First-principles data

gallium nitride, La-for-Ga substitution (La_{Ga}), charge state q = 0 by DFT-HSE06 (remark: from a small supercell, whose images affect the defect strongly) => La self-force constant along the softest principal axis 17.3 eV/Å², middle eigenvalue of the on-site force-constant matrix of La 18.4 eV/Å², largest eigenvalue of the on-site force-constant matrix of La 18.4 eV/Å²